Formula, Space group, System, Functional, Remark, Calculated bandgap [eV], lab value
LiCa₂AgCl₆, #146, at 1.5 GPa, HSEsol, -, 5.18, -
RhMn₃Ag₂, #38, -, r²SCAN+rVV10, not the ground state, 0.00, -
ZrPt₄S₇Se₃, #156, +1.6% biaxial strain in the (0001) plane, r²SCAN+rVV10, doubtful: the gap is so narrow that the bands may be crossed or inverted, 0.03, -
Pu₃Al, #99, +1.2% biaxial strain in the (001) plane, r2SCAN, -, 0.00, -
Ru₃Pt, #44, -, vdW-DF-cx, -, 0.00, -
PtSe₅SF₂, #1, -, MS-B86bl, -, 1.15, -
Lu₆UO₁₂, #148, -, HSE06, -, 3.63, -
MgPbZnSe₃, #156, -, r2SCAN, -, 0.52, -
NaLiBeGeSe4, I-4, +0.5% uniaxial strain along [001], SCAN0, -, 3.95, -
ZrNb₄Co, #123, -, TM, -, 0.00, -
MgNiGa, #107, on the lattice of MgPdGa, HSE06, -, 0.00, -
PInO₃, #62, -, HSE06, -, 3.10, -
In2Al5P3As4, R3m, -, HSE06, -, 1.50, -
Ag7Al, Fmmm, +3% shear strain between [010] and [100], r²SCAN+SOC, -, 0.00, -
TiS2, P63/mmc, -, HSE06+D3(BJ), doubtful, 0.50, "TiS2 (C6, P-3m1): optical gap = 0.7 eV (298 K, Ti1+xS2, x near 0)"
rock-salt TaC, Fm-3m, "-3.6% biaxial strain in the (111) plane, other dimensions held", PBEsol, -, 0.00, -
CrPO4, Cmcm, at 15 GPa, PBEsol+SOC, -, 0.64, -
Sr₂CuWO₆, #87, +1.5% biaxial strain in the (100) plane, optB88-vdW, -, 0.00, -
TiMnCoGa, #216, -1.6% biaxial strain in the (001) plane, PBEsol, -, 0.00, -
W₂S₃Se, #160, R3m order with 5% unlike pairs, LDA, -, 0.81, -
ZnSiSbP, #24, on the lattice of ZnSiSbAs, HSE06, -, 1.08, -
CaBi2SiO6, R3, -, r2SCAN, -, 3.29, -
CH3I, P21/c, -, LDA, -, 3.11, -
KAlSeS, #1, -, HSE06, -, 4.06, -
Hf₃Rh, #63, -, LDA, -, 0.00, -
InAl5As5Sb, Cm, -, PBEsol, -, 0.91, -
kesterite Cu₂ZnGeS₄, #82, -1% uniaxial strain along [110], HSE06, -, 1.98, "unstrained Cu2ZnGeS4 (kesterite, I-4): band gap = 1.85 eV (direct)"
In₆P₂AsSb₃, #156, -, r²SCAN0, -, 0.56, -
IrCuZnGa, I-4m2, -, HSE06, -, 0.00, -
SnGe₄Se₅, #12, -, LDA, -, 0.00, -
LaPtAuPb2, P4/nmm, -, HSE06, -, 0.00, -
breathing pyrochlore CuInCr₄Se₈, -, spins up-up-down-down, LDA, -, 0.27, -